DFT results

## Mo [Im-3m], interstitial hydrogen atom at the 71° 1/2⟨111⟩ dislocation (mixed character), dislocation with b = 1/2⟨111⟩ lying along ⟨111⟩ in the (110) slip plane, defect–image distance 8.1 Å along the line
GGA-PBEsol results
shortest interatomic distance to H at the core: 1.93 Å
Löwdin Q(H), core site: -0.15 e
lowest-energy site to core center distance: 2.1 Å
excess Voronoi volume of the lowest-energy site, evaluated in the undecorated dislocation core: 8.0 %

## GaN [P63mc], interstitial H at the threading mixed (a+c) dislocation, Burgers vector 1/3⟨11-23⟩, line along [0001], glide plane (1-100), lowest core structure found, one defect per 10.4 Å of line
r2SCAN meta-GGA results
d_NN(H), bulk, q = +1: 1.01 Å
Löwdin atomic charge on H in the bulk (q = +1): 0.24 e

## Ru [P63/mmc], hydrogen interstitial at an ⟨a⟩ edge dislocation with {10-10} glide plane, b = 1/3⟨11-20⟩, ξ ∥ [0001], gliding on (1-100), periodic images of the defect 8.5 Å apart along the line
GGA-PBEsol results
H nearest-neighbour distance in bulk: 1.92 Å
Lowdin charge of H, bulk: -0.12 e

## GaAs [F-43m], H_i at the 30° As-core Shockley partial, Burgers vector 1/6⟨112⟩, line along ⟨110⟩, glide plane (111), core structure: glide set, with its core atoms paired along the line, one defect per 16.0 Å of line
r2SCAN meta-GGA results
shortest bond length of H at the dislocation core in the -1 charge state: 1.52 Å
Loewdin partial charge of the hydrogen atom at the dislocation core, for overall defect charge -1: 0.03 e
distance of the lowest-energy site from the dislocation core centre, charge state -1: 1.1 Å
excess Voronoi volume of its most stable site in the clean dislocation core, for charge state -1: 3.0 %

## Nb [Im-3m], interstitial H at the 1/2⟨111⟩ screw dislocation, Burgers vector 1/2⟨111⟩, line along ⟨111⟩, one defect per 8.5 Å of line
GGA-PBEsol results
H nearest-neighbour distance in bulk: 1.9 Å
Lowdin charge of H, bulk: -0.11 e

## SiC [P63mc], H_i at the C-terminated core of the 30° Shockley partial of a basal-plane dislocation, 4H polytype, Burgers vector 1/3⟨1-100⟩, line along ⟨11-20⟩, glide plane (0001), core structure: glide set, with its core atoms paired along the line, one defect per 12.3 Å of line
r2SCAN meta-GGA results
d_NN(H), bulk, q = +1: 1.11 Å
Löwdin atomic charge on H in the bulk (q = +1): 0.27 e

## AlN [P63mc], H interstitial at the perfect 1/3⟨11-20⟩(0001) screw dislocation, Burgers vector 1/3⟨11-20⟩, line along ⟨11-20⟩, core structure: shuffle set, in the middle of a six-membered ring, one defect per 12.4 Å of line
r2SCAN meta-GGA results
d_NN(H), bulk, q = +1: 1.01 Å
Löwdin atomic charge on H in the bulk (q = +1): 0.24 e

## Ge [Fd-3m], H_i at the Lomer dislocation, Burgers vector 1/2⟨110⟩, line along ⟨110⟩, glide plane (001), core structure: 5/7 ring, one defect per 16.1 Å of line
r2SCAN meta-GGA results
remark: the crystal between the cell's cores is strongly sheared
shortest bond length of H at the dislocation core in the 0 charge state: 1.76 Å
Loewdin partial charge of the hydrogen atom at the dislocation core, for overall defect charge 0: -0.04 e
m_Hirshfeld(H) at the dislocation core, q = 0: 0.02 μB
distance of the lowest-energy site from the dislocation core centre, charge state 0: 2.4 Å
excess Voronoi volume of its most stable site in the clean dislocation core, for charge state 0: 10.9 %

## Al [Fm-3m], hydrogen interstitial at an edge dislocation with Burgers vector b = 1/2⟨110⟩, dislocation with b = 1/2⟨110⟩ lying along ⟨112⟩ in the (111) slip plane, defect–image distance 9.8 Å along the line
GGA-PBEsol results
shortest interatomic distance to H at the core: 1.87 Å
Löwdin Q(H), core site: -0.07 e
lowest-energy site to core center distance: 4.2 Å
excess Voronoi volume of the lowest-energy site, evaluated in the undecorated dislocation core: 2.6 %

## Cu [Fm-3m], interstitial H at the 1/2⟨110⟩ 60° dislocation, Burgers vector 1/2⟨110⟩, line along ⟨110⟩, glide plane (111), one defect per 7.6 Å of line
GGA-PBEsol results
H nearest-neighbour distance in bulk: 1.82 Å
Lowdin charge of H, bulk: -0.35 e

## Ti [P63/mmc], hydrogen interstitial at an ⟨a⟩ edge dislocation with {10-10} glide plane, b = 1/3⟨11-20⟩, ξ ∥ [0001], gliding on (1-100), periodic images of the defect 9.2 Å apart along the line
GGA-PBEsol results
shortest interatomic distance to H at the core: 1.86 Å
Löwdin Q(H), core site: -0.24 e
lowest-energy site to core center distance: 5.0 Å
excess Voronoi volume of the lowest-energy site, evaluated in the undecorated dislocation core: 4.7 %